DFT results

RPBE//r2SCAN+rVV10 gives the reaction C6H17N2Si* + H2O → SiMe2(NMe2)2 + OH* at a full inhibitor layer of bis(dimethylamino)dimethylsilane (bound by SiMe2(NMe2)2 → SiC6H17N2* + ½ H2; 1.2 per nm²) on bare Pt(111) surface (1.67 nm² periodic slab model) (remark: r2SCAN+rVV10 missed its lab check on layers' densities and losses) an activation barrier relative to the adsorbed state of 2.02 eV, an ETS − E(separated reactants) of 1.89 eV, a ΔE_rxn (separated reactants → adsorbed products) of 0.81 eV, an E(separated products) − E(separated reactants) of -0.73 eV and a desorption energy of the gaseous by-product of -1.54 eV.
rev-vdW-DF2//r2SCAN+rVV10 gives the reaction Ru(cymene)(chd) → Ru(cymene)* + chd* (Ru(cymene)(chd) = (1,3-cyclohexadiene)(p-cymene)ruthenium) at a full inhibitor layer of aniline (bound by aniline → C6H6N* + ½ H2; 4.5 per nm²), less one molecule per cell, on TiN(100) (clean surface) (1.78 nm² periodic slab model) (remark: not checked against measurements; a structure isn't fully relaxed; from a constrained structure, not a true saddle; its electronic state is in doubt; the inhibitors move aside, over an unknown barrier) an activation barrier relative to the adsorbed state of 5.78 eV.
RPBE//r2SCAN+rVV10 gives the reaction O-H* + HfCp2Cl2 → O-Hf(C5H5)2Cl* + HCl (HfCp2Cl2 = dichlorobis(cyclopentadienyl)hafnium) on disordered RuO2 layer on Ru(0001), with 3.8 OH per nm² (a model of ruthenium's native oxide) (1.57 nm² cell) (remark: r2SCAN+rVV10 missed its lab check on barriers; a lower path may exist; includes a rearrangement of the surface; its electronic state is in doubt; one patch of a glass that a learned potential made) an activation barrier relative to the adsorbed state of 0.73 eV.
optB88-vdW//r2SCAN+rVV10 predicts that the reaction C4H9S* → C4H8 + SH* at a full inhibitor layer of butanethiol (bound by BuSH → C4H9S* + ½ H2; 5.9 per nm²) on bare Cu(100) surface (1.01 nm² periodic slab model) (remark: r2SCAN+rVV10 missed its lab check on layers' densities and losses) has an activation energy Ea of 1.58 eV, a reaction energy ΔE, products in the adsorbed state of 1.04 eV, a ΔEr (gaseous product desorbed) of 1.19 eV and a desorption energy of the gaseous by-product of 0.15 eV.
optB88-vdW//r2SCAN+rVV10 gives the reaction Cl* + MoO2Cl2 → MoO2Cl3* (bound by one of its O in the place of that Cl) on chlorinated monoclinic HfO2(-111) surface with 2.3 terminal and 6.9 bridging Cl atoms per nm² (1.31 nm² periodic slab model) (remark: r2SCAN+rVV10 missed its lab check on barriers; includes the strain of a crowded layer) an activation barrier relative to the adsorbed state of 0.66 eV and an ETS − E(separated reactants) of 0.14 eV.
ωB97M-V//r2SCAN+rVV10 gives the reaction MoOCl4 → MoOCl4* (with its Mo=O added across a bond of the surface's Si, which opens) on α-cristobalite SiO2(101) at a coverage of 4.9 Cl nm⁻² (1.63 nm² periodic slab model) (remark: r2SCAN+rVV10 missed its lab check on barriers) an activation barrier relative to the adsorbed state of 2.57 eV and an ETS − E(separated reactants) of 2.02 eV.
HSE06-D3(BJ)//r2SCAN+rVV10 predicts that the reaction Si-H* + Mo(NtBu)2(NMe2)2 → Si-(Mo(NtBu)2(NMe2)2·H)* (Mo(NtBu)2(NMe2)2 = bis(tert-butylimido)bis(dimethylamido)molybdenum) on Si(100)-(2×1), with one H on each dimer atom (2.36 nm² cell) (remark: r2SCAN+rVV10 missed its lab check on barriers) has an activation barrier relative to the adsorbed state of 1.07 eV and an ETS − E(separated reactants) of 0.23 eV.
HSE06-D3(BJ)//r2SCAN+rVV10 predicts that the reaction Ru(C6H6)(chd·H)* + H2 → RuH(C6H6)(chd·H)* + H* (with that H on an atom that held the fragment) on a-TiO2 (4.1 OH/nm²) bearing O-Ru(C6H6)(chd·H)* formed by O-H* + Ru(C6H6)(chd) → O-Ru(C6H6)(chd·H)* (1.46 nm² periodic slab model) (remark: not checked against measurements; a lower path may exist; one patch of a glass that a learned potential made) has an activation barrier relative to the adsorbed state of 1.12 eV and an ETS − E(separated reactants) of 1.00 eV.